Simulation summary

H migration along the Σ5 (210)[001] symmetric tilt grain boundary in fcc Rh by DFT-PBEsol (remark: the same calculation in r2SCAN missed its lab check) -> ΔE for moving the solute from its most stable bulk Rh site to the segregation site (negative = downhill) -0.47 eV